First-principles data

## (110) ordered GaSb<sub>0.75</sub>As<sub>0.25</sub> surface (space group I-42m), top layer Ga, then 2 Sb, from the bulk band edges
r²SCAN+rVV10 results
conduction band minimum below the vacuum level: 4.3 eV

## Tl2PbGeS4 (space group P21/c), (100) surface, ending in Tl over S, from the bulk band edges
HSE results
conduction band minimum below the vacuum level: 2.9 eV

## Sr3MoO6 (space group P21/c), (001) surface, ending in O over 2 Sr, from the bulk band edges
HSE results
conduction band minimum below the vacuum level: 1.7 eV

## (100) SrCaYBiO<sub>6</sub> surface (space group P-1), top layer O, then O and O, from the bulk band edges
HSE results
conduction band minimum below the vacuum level: 3.1 eV